With r2SCAN, we obtain for Lu2ScNi9 [R3m] a density of 9.58 g cm⁻³, a decomposition energy ΔE_d (compound minus competing phases) of 1 meV per atom, a cohesive energy E_c of 4.96 eV atom⁻¹ and a D(E_F) of 0.75 per eV per atom.
With r2SCAN, we obtain for ZnRhLa2 [P21/m] a net magnetization of 0.00 μB/atom.
Calculations on Ca2Ti2O5Br2 [I4/mmm] with HSE06 yield a calculated band-gap energy of 3.70 eV.
Calculations on GaZnAg4 [Pnma] with r2SCAN yield a density of 9.55 g cm⁻³, a decomposition energy ΔE_d (compound minus competing phases) of -10 meV per atom, a cohesive energy E_c of 2.67 eV atom⁻¹ and a D(E_F) of 0.22 per eV per atom.
Calculations on CaTi2N3 [P-3m1] with revTPSS yield an average volume per atom of 10.8 Å³/atom.
With r2SCAN, we obtain for a (211) slab of Al8Fe4Gd [I4/mmm] a surface energy per unit area of 1.87 J/m2.
Calculations on GaCoLu [Pnma] with r2SCAN+rVV10 yield a density of 10.00 g cm⁻³, a decomposition energy ΔE_d (compound minus competing phases) of 9 meV per atom, a cohesive energy E_c of 4.68 eV atom⁻¹ and a D(E_F) of 0.64 per eV per atom.
With r2SCAN+rVV10, we obtain for La2Ni5B4 [C2/m] a bulk elastic modulus of 152 GPa.
Calculations on a (101) slab of Zn2IrCa [Pnma] with r2SCAN (remark: on (101), next to Ir) yield a CH4 dissociation barrier relative to the adsorbed molecule at the r2SCAN level of 0.92 eV, an activation barrier E_a for dissociative adsorption of CH4(g) calculated with the r2SCAN functional of 0.733 eV, an E_FS(CH4 dissociation, adjacent fragments, r²SCAN) of 0.15 eV and an E_TS for CH4 dissociation in r2SCAN of 0.73 eV.
Calculations on Sr3Ga2 [C2/m] with r2SCAN+rVV10 yield a net magnetization of 0.00 μB/atom.
Calculations on Al20BiGd11O48 [F222] with r2SCAN yield a shear modulus G of 107 GPa and a Young's modulus of 269 GPa.
With r2SCAN, we obtain for the He interstitial (He_i) in Ti8ON3 [C2/m] a total magnetic moment of the cell with one extra He atom relative to the pristine cell of 0.00 μ_B.
With r2SCAN, we obtain for PtBa2Si3 [Fmmm] a net magnetization of 0.00 μB/atom.
Calculations on ZnAuLu2 [Fm-3m] with r2SCAN yield a density of 11.99 g cm⁻³, a decomposition energy ΔE_d (compound minus competing phases) of 8 meV per atom and a D(E_F) of 0.55 per eV per atom.
Calculations on sodalite-type Al6Ca4O13 with r2SCAN+rVV10 yield a shear modulus G of 34 GPa and a Young's modulus of 93 GPa.
With r2SCAN, we obtain for Al24FeB7N32 [P1] (remark: the magnetic order is undecided) a largest atomic magnetic moment of 3.53 μ_B, a J_s of 0.09 T and an energy of the lowest non-ferromagnetic order relative to the ferromagnetic state of 0.0 meV per magnetic atom.
Calculations on SrNiGe2 [Cmcm] with r2SCAN yield a shear modulus G of 44 GPa and a Young's modulus of 110 GPa.
Calculations on In3Hg3Zr2 [P4mm] with r2SCAN+rVV10 yield a Wulff-averaged surface energy of 1.25 J/m2, a surface area fraction of the dominant form on the equilibrium crystal shape of 23 %, an equilibrium crystal shape (ECS) flatness of 1.057, an elongation of the Wulff polyhedron of 1, a sphericity Ψ of the equilibrium particle shape of 0.96 and a formation energy of a 5 nm nanoparticle of -0.099 eV atom⁻¹.
With r2SCAN, we obtain for a (110) slab of pyrochlore Sc2Mn2O7 (slab: large) an OH adsorption energy (r2SCAN) of 0.93 eV.
Calculations on Sn4La10O3 [I4/mmm] with r2SCAN+rVV10 yield an average volume per atom of 27.1 Å³/atom.
With r2SCAN, we obtain for a (151) slab of CuHf2Ge4 [Cmcm] a work function Φ of 4.42 eV.
Calculations on Nb2Ti3Ge3 [P63/mcm] with r2SCAN+rVV10 yield a net magnetization of 0.00 μB/atom.
Calculations on Sc2Si2O7 [P21/c] with HSE06 yield a calculated lowest direct bandgap of 6.69 eV.
With r2SCAN, we obtain for a (10-10) slab of CaCu5-type Fe5Y [P6/mmm] an E_ad (intact CH4, r2SCAN) of -0.11 eV.
With r2SCAN, we obtain for Co15B16As [Cm] an average volume per atom of 7.8 Å³/atom.
With the study of a defect in HSE06 (with r2SCAN+rVV10's lattice and size correction), we obtain for a substitutional Se impurity at the As site (Se_As) in SbAsO4 [P21/m] an acceptor transition level of the defect above the valence band maximum (HSE06) of 2.13 eV, a deepest defect level from the nearest band edge (HSE06) of 2.13 eV and an E_C − E_D of the dopant (HSE06) of 2.68 eV.
Calculations on MnNi2Te3 [P63/mmc] with r2SCAN+rVV10 yield a formation enthalpy of -0.26 eV atom⁻¹.
Calculations on a neutral missing Ga atom (v_Ga) in Bi2GaBa [C2/c] with r2SCAN+rVV10 yield a change in net spin moment caused by a single vacancy of 0.00 μ_B.
With HSE06, we obtain for ZnMgLi2N2 [R3m] a formation enthalpy of -0.49 eV atom⁻¹.
With the study of a defect (r2SCAN, against HSE06's band edges), we obtain for a substitutional Li impurity at the Be site (Li_Be) in Sn2Be2AsP3 [C2] an E_f(defect) at E_F = (E_V + E_C)/2 for the most favorable chemical potentials of 0.95 eV.
Calculations on Tl on Pb's site in Pb3ZrTi2O9 [Pmm2] with the study of a defect (r2SCAN, along one configuration coordinate) yield a defect electron-phonon coupling strength (Huang-Rhys S) of 21.7 and a room-temperature linewidth of the acceptor emission band of 0.577 eV.
With r2SCAN, we obtain for K2CrO3 [Cmc21] a bulk elastic modulus of 46 GPa.